Computed values

compound & case & method & remark & Hf 4f7/2 core-level binding energy (CLBE, from the surface's pre-adsorption vacuum level, aligned to one measured peak) [eV] \\
\hline
a-HfO2 (6.7 F/nm²) & surface Hf atom (bonded to 5 F and O, and to N of the adsorbate; 1.7 Å below the adsorbate-free surface's top heavy atom) beside intact adsorbed N2H4, adsorbed at an areal density of 0.84/nm² & HSE06 ΔSCF on r2SCAN+rVV10 geometries & its lab check passed, but had no case like this; one small patch, and a learned potential made the glass; the surface is metastable, as it has a lower form; its calibration, in a metal, may not carry over; a bond of the surface opens; less sure for a transition metal in a compound & 23.29 \\